First-principles data

r²SCAN predicts that Co2HfTe2 (P-3m1, no. 164) has a volume of 22.7 Å³/atom.

r²SCAN gives a (010)-oriented Ca5Tc6O24 surface (C2, no. 5) (remark: on the first side of (010), next to Ca, O and Tc) an energy of H2's fragments side by side in r2SCAN of 0.80 eV.

r²SCAN predicts that a (0001)-oriented AlRhO3 surface (P63/mmc, no. 194) has an ionization energy of 5.62 eV.

BEEF-vdW, on RPBE's structures predicts that a (0001)-oriented Pt8PTe7 surface (R3m, no. 160) has an adsorption energy of H by BEEF-vdW of -0.11 eV, an adsorption energy of CO by BEEF-vdW of -0.08 eV and an adsorption energy of H less that of CO by BEEF-vdW of -0.02 eV.

r²SCAN gives a neutral vacant nickel site in Ni2Pd3Be3 (P4/mmm, no. 123) (under nickel-rich conditions) a defect formation energy of 1.91 eV.

r2SCAN+rVV10 gives KSc2Sb2 (I4/mmm, no. 139) (face: (0 0 1)) a mean surface energy of the equilibrium shape of 0.50 J/m², a flatness of the equilibrium shape of 2.63, an elongation of the equilibrium shape of 1, a sphericity of the equilibrium shape of 0.79, a formation energy of a 5 nm particle of -0.659 eV per atom and a share of the equilibrium shape on {001} of 34 %.

r2SCAN+D4 predicts that Sc2TiC2Bi2 (R-3m, no. 166) has a shear modulus of 33 GPa and a Young's modulus of 86 GPa.

r²SCAN gives MgSi2O5 (Cmme) an energy of formation of -3.01 eV/atom.